{"compound": "solid Rh(C12H21Si)(C2H4)2 (C12H21Si has SMILES Cc1c(C)c([Si](C)(C)C)[c-](C)c1C)", "system": "molecular crystal, sp. gr. P1̄, Z(primitive) = 2", "method": "rev-vdW-DF2", "remark": "this method missed its lab check on differences between like compounds; this functional's sublimation energies depend on the pseudopotentials", "static sublimation energy (no vibrations) [kJ/mol]": 114.0, "sublimation enthalpy at 298 K (estimated as the static energy minus 2RT) [kJ/mol]": 109.1, "energy to separate the crystal into unrelaxed molecules [kJ/mol]": 119.1, "energy change of a free molecule on relaxing from its shape in the crystal [kJ/mol]": -5.0}
{"compound": "sublimation of crystalline W₂Cl₁₀ as intact molecules", "system": "hypothetical molecular crystal isostructural with the Mo analogue, space group P1̄, 1 f.u. per primitive cell", "method": "r2SCAN+rVV10//rev-vdW-DF2", "remark": "the same calculation in rev-vdW-DF2 missed its lab check on differences between like compounds; the crystal's electronic state is unsure", "static sublimation energy (no vibrations) [kJ/mol]": 128.9, "sublimation enthalpy at 298 K [kJ/mol]": 124.0}
{"compound": "solid Zn(C7H9N)2(C2H3OS)2 (C7H9N has SMILES Cc1cncc(C)c1, C2H3OS has SMILES CC(=O)[S-])", "system": "molecular crystal, sp. gr. P1̄, Z(primitive) = 2", "method": "rev-vdW-DF2", "remark": "this method missed its lab check on differences between like compounds; this functional's sublimation energies depend on the pseudopotentials", "static sublimation energy (no vibrations) [kJ/mol]": 189.9, "sublimation enthalpy at 298 K (estimated as the static energy minus 2RT) [kJ/mol]": 185.0, "energy to separate the crystal into unrelaxed molecules [kJ/mol]": 196.3, "energy change of a free molecule on relaxing from its shape in the crystal [kJ/mol]": -6.4}
{"compound": "sublimation 1/2 Ga2(C5H10N)2H4(s) → GaC5H12N(g) (C5H10N has SMILES C1CC[N-]CC1)", "system": "molecular crystal, sp. gr. P21/c, Z(primitive) = 2", "method": "rev-vdW-DF2", "remark": "this method missed its lab check on differences between like compounds; this functional's sublimation energies depend on the pseudopotentials", "static sublimation energy (no vibrations) [kJ/mol]": 141.3, "sublimation enthalpy at 298 K [kJ/mol]": 135.3}
{"compound": "solid Ga(C7H11N2)(Me)2 (C7H11N2 has SMILES CN(C)Cc1ccc[n-]1)", "system": "molecular solid, P21/c, 4 f.u. per primitive cell, assumed isostructural with the aluminum analogue", "method": "r2SCAN-D4//rev-vdW-DF2", "remark": "the same calculation in rev-vdW-DF2 missed its lab check on differences between like compounds", "static sublimation energy (no vibrations) [kJ/mol]": 93.8, "sublimation enthalpy at 298 K (estimated as the static energy minus 2RT) [kJ/mol]": 88.9, "D4 dispersion part of the static sublimation energy [kJ/mol]": 52.4}
{"compound": "sublimation 1/2 In2(C7H13N2)2(Me)4(s) → InC9H19N2(g) (C7H13N2 has SMILES CC(C)[N-]C1=NCCC1)", "system": "molecular solid, P21/c, 2 f.u. per primitive cell, assumed isostructural with the aluminum analogue", "method": "r2SCAN+rVV10//rev-vdW-DF2", "remark": "the same calculation in rev-vdW-DF2 missed its lab check on differences between like compounds; the real compound may be bridged, and far less volatile", "static sublimation energy (no vibrations) [kJ/mol]": 121.3, "sublimation enthalpy at 298 K (estimated as the static energy minus 2RT) [kJ/mol]": 116.3}
{"compound": "sublimation of 2 MoOF₄(s) to Mo₂F₈O₂(g)", "system": "chain-like P21/c structure with a 8-formula-unit primitive cell", "method": "r2SCAN+rVV10//rev-vdW-DF2", "remark": "the same calculation in rev-vdW-DF2 missed its lab check on differences between like compounds", "static sublimation energy (no vibrations) [kJ/mol]": 98.2, "sublimation enthalpy at 298 K [kJ/mol]": 93.3}
{"compound": "the sublimation 1/2 Al2(NiPr2)2H4(s) → AlC6H16N(g)", "system": "molecular crystal, space group C2/c, 2 formula units per primitive cell", "method": "r2SCAN-D4//rev-vdW-DF2", "remark": "the same calculation in rev-vdW-DF2 missed its lab check on differences between like compounds", "static sublimation energy (no vibrations) [kJ/mol]": 151.6, "sublimation enthalpy at 298 K [kJ/mol]": 144.7}
{"compound": "solid-state Mg(C₅H₅)₂", "system": "molecular solid, P21/c, 2 f.u. per primitive cell, assumed isostructural with the iron analogue", "method": "PBE0-D4//rev-vdW-DF2", "remark": "the same calculation in rev-vdW-DF2 missed its lab check on differences between like compounds", "static sublimation energy (no vibrations) [kJ/mol]": 72.1, "sublimation enthalpy at 298 K [kJ/mol]": 65.8, "D4 dispersion part of the static sublimation energy [kJ/mol]": 71.8}
{"compound": "solid Pd(C8H11O2)2 (C8H11O2 has SMILES CC(=O)C1=C([O-])CCCC1)", "system": "molecular crystal, space group Pbca, Z = 4", "method": "r2SCAN+rVV10//rev-vdW-DF2", "remark": "the same calculation in rev-vdW-DF2 missed its lab check on differences between like compounds", "static sublimation energy (no vibrations) [kJ/mol]": 174.7, "sublimation enthalpy at 298 K (estimated as the static energy minus 2RT) [kJ/mol]": 169.8}
{"compound": "sublimation 2 Sn(Me)3(OH)(s) → Sn2C6H20O2(g)", "system": "chain structure, space group P21, an ordered model of a disordered crystal", "method": "r2SCAN+rVV10//rev-vdW-DF2", "remark": "the same calculation in rev-vdW-DF2 missed its lab check on differences between like compounds", "static sublimation energy (no vibrations) [kJ/mol]": 177.6, "sublimation enthalpy at 298 K [kJ/mol]": 169.6}
{"compound": "solid Ti(C14H24N)(C7H7) (C14H24N has SMILES Cc1c(C(C)(C)C)[n-]c(C(C)(C)C)c1C, C7H7 has SMILES C1=CC=C[CH-]C=C1)", "system": "molecular crystal, space group P212121, 4 formula units per primitive cell, hypothetical packing copied from the Zr analogue", "method": "PBE0-D4//rev-vdW-DF2", "remark": "the same calculation in rev-vdW-DF2 missed its lab check on differences between like compounds", "static sublimation energy (no vibrations) [kJ/mol]": 99.9, "sublimation enthalpy at 298 K (estimated as the static energy minus 2RT) [kJ/mol]": 94.9, "D4 dispersion part of the static sublimation energy [kJ/mol]": 118.2}